Simulation summary

According to r2SCAN meta-GGA, LiSiBO4 (I-4) has a shear modulus G of 76.8 GPa and a tensile modulus of 184 GPa.
According to HSE06+D3, Hg3AsTe4I (P63mc) has a magnetic moment per atom of 0.00 μB per atom.
According to r2SCAN meta-GGA, C15 LaMg2 has a theoretical density of 3.67 g cm⁻³, an energy above the convex hull of competing phases of -7 meV/atom, an atomisation energy per atom of 2.60 eV per atom and a DOS(EF) of 0.74 per eV per atom. In experiments on it, the density is 3.677 g/cm³.
At the r2SCAN meta-GGA level, Rb2O2 (Pnma) shows a shear modulus G of 12 GPa and a tensile modulus of 32 GPa.